Crystal	Space group	Case	Theory	d_NN(Ge–C) at q = 0 [Å]	Ge off-site displacement, q = 0 [Å]
3C-SiC	F-43m	Ge on Si's site	DD-RSH-CAM	1.95	0.00